With r2SCAN+rVV10, we obtain for non-crystalline B₆₀N₄₀ (2.518 g/cm3) (remark: a learned potential made the glass; this method failed its lab check; its conductivities tend to be low) a Allen-Feldman thermal conductivity at 300 K of 1.73 W/(m K) and a thermal diffusivity at 300 K of 0.776 mm²/s.

Calculations on non-crystalline HfO₂-MgO (molar ratio 75:25) with r2SCAN+rVV10 (remark: a learned potential made the glass) yield a harmonic heat capacity (100 K) of 0.124 J/(g K), a harmonic heat capacity (150 K) of 0.189 J/(g K), a harmonic heat capacity (200 K) of 0.241 J/(g K), a harmonic heat capacity (250 K) of 0.280 J/(g K), a harmonic heat capacity (300 K) of 0.308 J/(g K) and a harmonic heat capacity (400 K) of 0.344 J/(g K).